Computed values

Compound & Space group & Case & Theory & Remark & Result \\
\hline
Y2Co(SO4)2(TeO3)2 & P-1 & neutral missing O atom, site 2i at 0.13 0.77 0.93, O-rich & r²SCAN+U & - & defect formation energy 3.0 eV \\
B1 yttrium nitride & - & Ni-for-Y substitution & r²SCAN with HSE06 band edges & - & unpaired electrons (charge -1) 2 \\
(111)-oriented B20 ruthenium monosilicide surface & - & Ru-terminated, with 3 Si beneath, from the bulk band edges & r2SCAN meta-GGA & - & electron affinity 4.5 eV \\
MgCd4Te5 & I-4m2 & Te on Cd's site, site 4e at 0 0 0.4 & r²SCAN+rVV10 with HSE06 band edges & further charges may be stable & zero phonon line (hole capture at charge -2) 1.29 eV; relaxation energy (hole capture at charge -2) 0.33 eV; mean phonon energy (hole capture at charge -2) 15 meV; classical barrier to nonradiative capture (hole capture at charge -2) 0.70 eV; emission peak if radiative (hole capture at charge -2) 0.96 eV; emission width at 300 K (hole capture at charge -2) 0.31 eV \\
(0001)-oriented Ni3Sn-type Sc3In surface & - & Sc3In-terminated, with Sc3In beneath & r2SCAN meta-GGA & - & moment within spheres of topmost atoms (Sc) 0.64 μB \\
(101)-oriented Ca3InP3 surface & Pnma & Ca-terminated, with Ca, P and P beneath, from the bulk band edges & r2SCAN meta-GGA & - & electron affinity 1.5 eV \\
(100)-oriented cubic Laves phase YRh2 surface & - & terminated by a half layer of Y, with 2 Rh beneath & r2SCAN meta-GGA & - & tensile surface stress averaged over directions 1.7 N/m \\
(110)-oriented AgZn2InTe4 surface & I-42m & Zn2Te2-terminated, with AgInTe2 beneath, from the bulk band edges & r²SCAN+rVV10 & - & electron affinity 4.3 eV \\
Y4GeO8 & Pnma & Ge interstitial & HSE06 hybrid DFT & further charges may be stable & transition level above valence band (+4/+2) 2.45 eV; transition level below conduction band (+4/+2) 2.56 eV; transition level above valence band (+2/0) 2.90 eV; transition level below conduction band (+2/0) 2.11 eV \\
Zn2Sn2As3N & C2 & As vacancy, site 2a at 0 0.73 0, in equilibrium with the phases into which the crystal would decompose & r²SCAN with HSE06 band edges & further charges may be stable & formation energy with Fermi level in mid gap 0.70 eV \\
Co2Si & Pnma & dilute Sn solute & r2SCAN meta-GGA & it replaces Si & heat of solution at saturation 1.60 eV; change of volume 9.6 Å³ per solute atom \\
filled skutterudite LaRu4As12 & Im-3 & (110) surface, ending in half a plane of As over Ru2As2 & r2SCAN meta-GGA & - & work function 4.8 eV \\
In0.233Y0.767Te & Fm-3m & random solid solution & r²SCAN+rVV10 & - & mixing energy -63.8 meV/atom; interaction parameter -0.713 eV per shared site; density 6.10 g/cm³; volume above Vegard's law 4.1 % \\
beta-NaFeO2-type cadmium germanium nitride & - & Ge antisite on the Cd site & HSE06 hybrid DFT & further charges may be stable & transition level above valence band (+2/+1) 2.20 eV; transition level below conduction band (+2/+1) 0.07 eV; transition level above valence band (+1/0) 2.25 eV; transition level below conduction band (+1/0) 0.02 eV \\
Ag3Ga2AlSe6 & I-4 & - & r2SCAN meta-GGA & - & energy above hull 0.0 meV/atom; cohesive energy 3.36 eV/atom; density 5.38 g/cm³ \\
cubic Sc2O3 & Ia-3 & (111) surface, ending in 3 O over 3 O and 3 O, from the bulk band edges & HSE06 hybrid DFT & - & electron affinity 1.8 eV \\
α-quartz SiO2 & P3221 & Mg on Si's site next to interstitial Na & HSE06 hybrid DFT & the host may rearrange around Mg_Si–Na_i(-3); Mg_Si–Na_i(-3) may not be converged; at or just beyond a band edge in HSE06 & transition level above valence band (-1/-3) 8.13 eV; transition level below conduction band (-1/-3) -0.35 eV \\
Na2CaP2S6·8H2O & C2/c & (11-1) surface, ending in S over NaPS, from the bulk band edges & HSE06 hybrid DFT & - & ionization energy 6.6 eV \\
(110)-oriented LaIr4B4 surface & P42/n & terminated by a half layer of La, with B beneath & r2SCAN meta-GGA & - & surface energy 1.9 J/m2 \\
zircon-type hafnium silicate & - & Ti-for-Hf substitution neighboring a P-for-Si substitution & HSE06 hybrid DFT & P_Si–Ti_Hf(-5) may not be converged & metastable transition level above valence band (-4/-5) 6.77 eV; metastable transition level below conduction band (-4/-5) 0.47 eV \\
diamond cubic silicon & Fd-3m & P substitutional neighboring a Bi substitutional & HSE06 hybrid DFT & - & net spin moment (charge +2) 0 μB; net spin moment (charge +1) 1 μB; net spin moment (charge 0) 0 μB \\
(121)-oriented Ba2SrSnO surface & Imma & BaSr-terminated, with Ba2Sn2O2 beneath & r²SCAN+rVV10 & - & surface energy 0.7 J/m2 \\
Ti3VO7 & P1 & random solid solution & r²SCAN+U & - & mixing energy -37.6 meV/atom; interaction parameter -0.551 eV per shared site; net spin moment 0.27 μB/atom; density 4.36 g/cm³; volume above Vegard's law 0.1 % \\
Hf0.619Cr0.381Se2 & P-3m1 & random solid solution & r²SCAN+rVV10 & - & mixing energy 29.5 meV/atom; interaction parameter 0.375 eV per shared site; net spin moment 0.32 μB/atom; density 6.84 g/cm³; volume above Vegard's law 0.4 % \\
(100)-oriented Cd2GeAs4 surface & Pnma & As-terminated, with Cd2As beneath, from the bulk band edges & HSE06 hybrid DFT & - & ionization energy 5.0 eV \\
CuNbO3 & C2/m & Tb-for-Cu substitution, site 4g at 0 0.15 0, in the growth that favours it most & r²SCAN with HSE06 band edges & further charges may be stable & formation energy with Fermi level in mid gap 1.50 eV \\
BiSb3Se6 & P21/m & Se antisite on the Bi site, in the growth that favours it most & r²SCAN+rVV10 with HSE06 band edges & further charges may be stable & formation energy with Fermi level in mid gap 0.44 eV \\
BiIn2GaS6 & P21/m & (001) surface, ending in S over S and Bi, from the bulk band edges & r²SCAN+rVV10 & - & ionization energy 6.3 eV \\
Sr3GaN3 & P63/m & Li-for-Sr substitution & r²SCAN with HSE06 band edges & - & transition level above valence band (0/-1) 0.60 eV; transition level below conduction band (0/-1) 0.83 eV \\
Sr6Pd5O15 & C2 & missing O atom, site 4c at 0.14 0.85 0.85 & DD-RSH-CAM & - & transition level above valence band (+1/0) 1.43 eV; transition level below conduction band (+1/0) 2.31 eV; transition level above valence band (0/-1) 2.07 eV; transition level below conduction band (0/-1) 1.67 eV \\
alpha-Al2O3 & R-3c & La on Al's site next to Si on Al's site & HSE06 hybrid DFT & some electrons of La_Al–Si_Al(-3) may be the host's own; some electrons of Si_Al(-3) may be the host's own & binding energy (positive if they attract) (La_Al(0) + Si_Al(-3) → La_Al–Si_Al(-3)) 1.15 eV \\
Mn(OH)Cl & Pnma & - & HSE06 hybrid DFT & - & theoretical layer band gap 4.68 eV \\